DFT results

We ran DFT-HSE06 on a (10-10) slab of Ag5Al [P-62m] (17.1 Å film) (remark: doubtful: it includes the strain energy of another functional's geometry) and found that its surface energy per unit area is 0.90 J/m^2.

When the point defect N_O in KAlC2O6 [R-3] (4.17% N) is calculated with TASK (remark: doubtful), the calculated maximum gap around the Fermi energy is 3.043 eV.